DFT results

crystal & space group & expt. & functional & computed band gap Eg [eV] \\
\hline
SrPdN & P4_2/mmc, no. 131 & - & rev-vdW-DF2 & 0.00 \\
MgPH & C2, no. 5 & - & GW (G₀W₀@r²SCAN) & 3.48 \\
PbSi5O12 & C2/m, no. 12 & - & HSE06 & 4.48 \\
CuNiCr2O6 & R3, no. 146 & - & r²SCAN+U & 0.21 \\
BaGa4As4O13 & I-4, no. 82 & - & r2SCAN & 4.09 \\
CsLiWO4 & F-43m, no. 216 & - & r2SCAN & 5.05 \\
InBF4 & R3m, no. 160 & - & GW (G₀W₀@r²SCAN) & 8.01 \\
Hg2SnSe4 & I-4, no. 82 & - & DD-RSH-CAM with spin-orbit coupling & 1.06 \\
H2B2P2O7 & C2/c & - & HSE06 & 8.25 \\
TeSe & P1, no. 1 & Se0.5Te0.5 (alloy, P3121): optical gap 0.75 eV (approximate, nominal composition, optical absorption) & r²SCAN+rVV10 & 0.64 \\
RbAsF6 & R-3, no. 148 & - & HSE06 & 8.25 \\
Cs2PbGeBr6 & Fm-3m & - & r²SCAN+rVV10 & 1.21 \\